| compound | symmetry | theory | remark | formation enthalpy [eV/atom] | expt. |
|---|---|---|---|---|---|
| monoclinic ZrTiV₂N₄ | P2/m | PBE | doubtful | -1.32 | - |
| hexagonal YAlO₃ | - | PBEsol | - | -3.36 | YAlO3 (perovskite, Pnma): formation enthalpy -1813.4 kJ/mol (298 K) |